Ti₆TaCo₅ (Immm, orthorhombic), (001)-oriented surface, 12.6 Å thick film by r2SCAN meta-GGA (remark: doubtful) → γ_surf 2.26 J/m²
Pd₈TeSe (C2, monoclinic) by r2SCAN meta-GGA → theoretical E_gap 0.00 eV